DFT results

Ba2BiBr (space group R-3m, rhombohedral) / r2SCAN+rVV10 (remark: without LO-TO splitting) / highest zone-center phonon frequency 105 cm⁻¹
KLiTe (space group P63/mmc, hexagonal) / r2SCAN+rVV10 (remark: without LO-TO splitting) / highest zone-center phonon frequency 338 cm⁻¹
LiTaF6 (space group Fm-3m) / DFT-PBEsol (remark: without LO-TO splitting) / highest zone-center phonon frequency 699 cm⁻¹
KAgTe (space group P63/mmc, hexagonal) / r2SCAN+rVV10 (remark: without LO-TO splitting) / highest zone-center phonon frequency 148 cm⁻¹